DFT results

crystal	system	theory	remark	isotropic hyperfine constant a(²⁹Si) [MHz]	anisotropic part b of the silicon-29 hyperfine interaction (where A∥ = a + 2b) [MHz]
c-Si	Si_{i} center, charge +1, spin 1/2, about C3v symmetry, nucleus: Si with 4 Si at 2.35 to 2.36 Å, 5.68 Å from the atom with the most spin, mean of 3 alike	DD-PBE0 on HSE06 geometries	this charge is never the stable one; the isotropic part lacks core polarization	-20.2	-0.18